Calculated properties

- O-vacancy defect in a-In-Ga-Zn-O of metal composition In:Ga:Zn = 10:1:1 (atomic), 177-atom sample no. 2: HSE (remark: a learned potential made the glass; not checked against measurements; the highest saddle's energy is only estimated) long-range migration barrier from the lowest-energy site, charge state +2 1.30 eV
- H interstitial in amorphous In-Zn-O (In:Zn = 1:5), mean over samples: r²SCAN (remark: a learned potential made the glass; the activation energy is too high, to judge by measurements) long-range migration barrier from the lowest-energy site, charge state +1 1.16 eV
- oxygen vacancy, low-density amorphous InGaZnO₄, 4.75 g/cc, mean over samples: HSE06 (relaxed in HSE06) (remark: a learned potential made the glass; not checked against measurements) long-range migration barrier from the lowest-energy site, charge state +2 1.62 eV
- O-vacancy defect in a-In-Ga-Zn-O of metal composition In:Ga:Zn = 4:2:3 (atomic), 168-atom sample no. 2: HISS (remark: a learned potential made the glass; not checked against measurements) long-range migration barrier from the lowest-energy site, charge state +2 1.61 eV
- interstitial H in a non-crystalline In-Ga-Zn mixed oxide (In:Ga:Zn = 3:2:1 by moles of metal), 174-atom sample no. 3: HISS (remark: a learned potential made the glass; the activation energy is too high, to judge by measurements) long-range migration barrier from the lowest-energy site, charge state +1 1.56 eV
- interstitial H in amorphous Ga-Zn oxide (Ga:Zn = 1:5), 150-atom sample no. 2: r²SCAN (remark: a learned potential made the glass; the activation energy is too high, to judge by measurements) long-range migration barrier from the lowest-energy site, charge state +1 1.29 eV
- interstitial H in a non-crystalline In-Ga-Zn mixed oxide (In:Ga:Zn = 2:3:1 by moles of metal), 174-atom sample no. 8: HSE06 (relaxed in HSE06) (remark: a learned potential made the glass; the activation energy is too high, to judge by measurements) long-range migration barrier from the lowest-energy site, charge state +1 1.42 eV
- interstitial H in a non-crystalline In-Ga-Zn mixed oxide (In:Ga:Zn = 1:3:2 by moles of metal), 168-atom sample no. 4: HSE (remark: a learned potential made the glass; the activation energy is too high, to judge by measurements) long-range migration barrier from the lowest-energy site, charge state +1 1.32 eV
- vacant O site in amorphous In₂O₃, 180-atom sample no. 1: DD-PBE0 (remark: a learned potential made the glass; not checked against measurements; corrected for the glass's own relaxation; a lower path may be missing) long-range migration barrier from the lowest-energy site, charge state +2 0.93 eV
- interstitial H in a non-crystalline In-Ga-Zn mixed oxide (In:Ga:Zn = 3:1:1 by moles of metal), 168-atom sample no. 5: HSE (remark: a learned potential made the glass; the activation energy is too high, to judge by measurements) long-range migration barrier from the lowest-energy site, charge state +1 1.35 eV
- H interstitial in amorphous In-Zn-O (In:Zn = 1:1), 162-atom sample no. 2: DD-PBE0 (remark: a learned potential made the glass; the activation energy is too high, to judge by measurements) long-range migration barrier from the lowest-energy site, charge state +1 1.23 eV
- an O vacancy in amorphous Ga-Zn oxide (Ga:Zn = 1:1), 162-atom sample no. 3: r²SCAN (remark: a learned potential made the glass; not checked against measurements) long-range migration barrier from the lowest-energy site, charge state +2 1.54 eV
- an O vacancy in amorphous In-Ga-Zn oxide (In:Ga:Zn = 1:1:2), 162-atom sample no. 4: HISS (remark: a learned potential made the glass; not checked against measurements; corrected for the glass's own relaxation) long-range migration barrier from the lowest-energy site, charge state +2 1.20 eV
- H interstitial in amorphous In-Ga-O (In:Ga = 1:2), 180-atom sample no. 8: DD-PBE0 (remark: a learned potential made the glass; the activation energy is too high, to judge by measurements) long-range migration barrier from the lowest-energy site, charge state +1 1.82 eV
- interstitial H in a non-crystalline In-Ga-Zn mixed oxide (In:Ga:Zn = 5:1:6 by moles of metal), 162-atom sample no. 4: DD-PBE0 (remark: a learned potential made the glass; the activation energy is too high, to judge by measurements) long-range migration barrier from the lowest-energy site, charge state +1 1.06 eV
- H interstitial in amorphous Ga-Zn-O (Ga:Zn = 5:1), 174-atom sample no. 2: DD-PBE0 (remark: a learned potential made the glass; the activation energy is too high, to judge by measurements) long-range migration barrier from the lowest-energy site, charge state +1 0.98 eV